With MVS, we obtain for the (010) Ag3BrI2 surface [Imm2, #44] (6.7 Å film) a VBM depth below vacuum of 6.29 eV.
Calculations on the (100) Co2Ni3Al2 surface [C2/m, #12] (7.5 Å film) with MEAM (force field) yield a surface energy γ of 2.07 J m⁻².
Calculations on the (11-20) surface of PrAlH6 [R-3m] (9.4 Å film) with r2SCAN meta-GGA yield a magnetic moment of 0.25 μB/atom.
Calculations on the (010) surface of LiLa2SbO6 [P21/c] (8.6 Å film) with vdW-DF-cx yield a computed minimum vertical band gap of 2.640 eV.
With r2SCAN meta-GGA, we obtain for a palladium-on-copper substitution (Pd(Cu)) (site 1 of 2) in kesterite Cu2ZnGeS4 (1 in 8) a ΔE_sub of 1.20 eV.
Calculations on the (100) Ga3Al2P3Sb2 surface [Imm2, #44] (8.1 Å film) with r2SCAN meta-GGA yield a surface energy γ of 0.72 J m⁻².
Calculations on NaAcPb2S4 [I-4m2] with r2SCAN meta-GGA yield an average volume per atom of 26.8 Å³/atom.
Calculations on the neutral fluorine vacancy (V(F)) in TeP2O6F2 [P-3, #147] (33-atom cell, from the pure elements) with rev-vdW-DF2 yield a defect formation energy of 4.92 eV.
Calculations on the (100) surface of TaIrZn2 [I-4m2] (6.3 Å film) with vdW-DF-C09 (remark: doubtful: it includes the strain energy of another functional's geometry) yield a surface energy γ of 2.72 J m⁻².
With BLYP, we obtain for the (11-20) BaNiCu2 surface [R-3m, #166] (6.2 Å film) (remark: doubtful: it includes the strain energy of another functional's geometry) a surface energy γ of 0.83 J m⁻².
Calculations on the neutral tantalum vacancy (V(Ta)) (next to 1 Mo and 7 W) in Ta6W5Mo [Immm, #71] (24-atom cell, from the pure elements) with OFR2 (remark: doubtful: it includes the strain energy of another functional's geometry) yield a defect formation energy of 5.03 eV.
With DFT (PBEsol), we obtain for Mg4AuZn3 [R-3m, #166] a computed energy gap of 0.00 eV.
Calculations on a 2D form of Ga6Te2Se3S [Cm, #8] (2 layers) with rev-vdW-DF2 (remark: doubtful) yield an electron affinity χ of 4.42 eV.
Calculations on Li2BaAsP [Fmm2] with HSE06 hybrid DFT yield an excess enthalpy over a mechanical mixture of I4/mmm Li2BaAs2 and I4/mmm Li2BaP2 of 8.607 meV per atom.
With v2-sregTM, we obtain for a lead-on-indium substitution (Pb(In)) in Au5In [P4/mmm, #123] (1 in 4) a near-Fermi-level density of states (DOS, window half-width ≈ 0.4 eV) of 0.329 states/eV per atom.
With HSE06 hybrid DFT, we obtain for In6AlGaAs2Sb6 [Cm, #8] (remark: doubtful: it includes the strain energy of another functional's geometry) an excess enthalpy over a mechanical mixture of R3m In3GaAsSb3 and R3m In3AlAsSb3 of 0.495 meV per atom.